Simulation summary

the aqueous conversion of [Pb(C6H4O7)(H2O)]²⁻ (distorted seesaw, singlet, ligand bound by 1 alcohol O and 2 carboxyl O) to [Pb(C6H4O7)]²⁻ (trigonal pyramidal, singlet, ligand bound by 1 alcohol O and 2 carboxyl O) (balanced by liquid water; ligand, in any protonation state: citrate) was studied in PBE0-D3(BJ)/SMD//B3LYP-D4 with no outer waters (remark: not checked against measurements), where its standard-state Gibbs free energy change (25 °C) equals -3.5 kJ/mol.
Within transition-state theory on r²SCAN+rVV10, a single Ge adatom supported on a MoTe2 monolayer sheet (remark: this method missed its lab check on barriers; functionals disagree on its spin) is found to have a hop frequency per pathway in the easiest direction at 25 °C of 1.7e+09 s⁻¹ and a hop frequency per pathway in the easiest direction at 100 °C of 4.9e+09 s⁻¹.
Within ωB97M-V//ωB97X-D3(BJ), the gas-phase dissociation Mn(OH)(hfac)⁺ → Mn(OH)⁺ + hfac (hfac: hexafluoroacetylacetonato) (remark: not checked against measurements) is found to have a D(0 K) of 3.37 eV.
Within GGA-PBEsol, the band of the bend of OH bonded to Hf and Ta (mixed with the Hf-O stretch of O bonded to Hf and Ta; the lower in wavenumber of 2 such; one mode per cell) at the reacting site after the step Ta-O-H* + HfCl4 → Ta-O-HfCl3* + HCl (earlier: TaCl5 binds at O-H and loses Cl as HCl, then H2O replaces the grafted group's Cl with OH, releasing HCl (four times)) on α-cristobalite SiO2(101) with 4.9 single silanols per nm² (1.6 nm² cell) (remark: not checked against measurements; the product may have lower forms; rough, from few k-points) is found to have an integrated IR absorption intensity per cell, summed over both in-plane polarisations of 230 km/mol.
Within rev-vdW-DF2, AlI3 adsorbed on (110)-oriented, Al/Ni-terminated NiAl after prior adsorption of 7.5 Cl atoms per nm² (in-plane cell area 0.94 nm²) (remark: it may split as it lands) is found to have a shortest I-Ni distance (adsorbate I, surface Ni) of 2.75 Å, a shortest I-Al distance (adsorbate I, surface Al) of 3.25 Å and a maximum Al–I bond distance in the adsorbate of 2.67 Å.
Within HSE06 on r²SCAN geometries, hexagonal silicon (P63/mmc) (hexagonal-diamond structure, in shear on (0001) along [1-100], other stresses relaxed) (remark: the same calculation in r2SCAN missed its lab check) is found to have an ideal shear strength (estimated at the r2SCAN peak strain) of 11.0 GPa.
A Si atom (bonded to 2 O at 1.65 to 1.68 Å, 1 C at 1.88 Å and 1 Si at 2.37 Å; 1.5 Å from the defect's centre; 0.7 Å into the amorphous SiO2 from the interface) at an O vacancy (charge -2; 2.0 Å into the amorphous SiO2 from the interface) in a stack of SiO2/4H-SiC(11-20) stack was studied in PBEsol ΔSCF on HSE06 geometries (remark: atoms' shifts narrowly missed their lab check; one small model of the interface; its carriers may lie in a trap of the stack's own; the defect has rebonded away from its first site; the frozen core made Si's shifts 12% too large in test molecules; includes this model's interface dipole), where its Si 2p CLS vs. the mean BE inside defect-free 4H-SiC equals -0.10 eV, its initial-state contribution to the Si 2p core-level shift relative to the mean line position inside defect-free 4H-SiC equals -0.58 eV and its screening contribution to the Si 2p binding-energy shift, referenced to the average peak position inside the 4H-SiC without the defect equals 0.48 eV.
Si incorporated on the As sublattice complexed with Sn incorporated on the Ga sublattice in zinc-blende gallium(III) arsenide (lowest-energy configuration for each charge state) was studied in HSE, where its P_min (q = 0), lowest principal value of the elastic dipole tensor Pij (P > 0 for expansion) equals 4.1 eV, its middle principal value of the elastic dipole tensor Pij at q = 0 (positive = expands the crystal) equals 4.1 eV and its largest principal value of the elastic dipole tensor in charge state 0 (positive for lattice expansion) equals 4.4 eV.
An In atom (bonded to 6 O; 2.86 Å from the defect) at interstitial H (charge -1; as a hydroxyl; nearest metals In at 2.3 Å, In at 2.5 Å, Zn at 2.5 Å, Zn at 2.6 Å and Zn at 2.7 Å) in amorphous In-Ga-Zn oxide (In:Ga:Zn = 2:1:3) was studied in HSE06 on r²SCAN geometries (remark: such values missed their lab check, which had only other elements; a learned potential made the glass; metals trap two of the electrons, and in HSE06 such forms are almost never as stable as charge +1), where its ¹¹⁵In quadrupole coupling C_Q (eQV_zz/h) equals 142 MHz.
Within r²SCAN+rVV10, a C atom (bonded to 2 H, N and C; C-N 1.45 Å, C-C 1.53 Å) of intact adsorbed Zr(NEtMe)4 on bare Ru(0001) (coverage 0.63 per nm²) is found to have a C-H bond length (min) of 1.09 Å, a distance from C to its farthest bonded H neighbor of 1.11 Å and a height above the topmost non-hydrogen atom of the adsorbate-free surface of 5.6 Å.
An ordered monolayer of the phosphonic acid C11H25O4P (R-PO(OH)2 → RPO3H* + H*, R = 11-hydroxyundecyl, H* on a surface anion) on bare (10-10)-oriented GaN surface (molecular coverage 2.43 nm⁻², 2 per periodic cell) was studied in rev-vdW-DF2 (remark: protons moved, so the layer isn't quite the equation's product), where its n(gauche) for the tail bonds equals 3 per cell, its average number of bonds to the surface equals 2 per molecule and its bond length ⟨r(O_mol–Ga_surf)⟩ equals 1.85 Å.
Within transition-state theory on RPBE//r²SCAN+rVV10, the reaction O-H* + Si2Cl6 → O-Si(SiCl3)Cl2* + HCl (first ligand exchange; SiCl3 = trichlorosilyl) on AlN(10-10), with one OH on each top Al and one H on each top N (0.93 nm² cell) (remark: r2SCAN+rVV10 missed its lab check on barriers; a barrierless path may exist; a lower path may exist; this method's largest rise lies between other states) is found to have a decadic logarithm of the rate per available site in 1/s, from the gas phase over the barrier, at 1 Torr and 100 °C of -13.1, a decadic logarithm of the rate per available site in 1/s, from the gas phase over the barrier, at 1 Torr and 200 °C of -10.5, a decadic logarithm of the rate per available site in 1/s, from the gas phase over the barrier, at 1 Torr and 300 °C of -8.8 and a decadic logarithm of the rate per available site in 1/s, from the gas phase over the barrier, at 1 Torr and 400 °C of -7.6.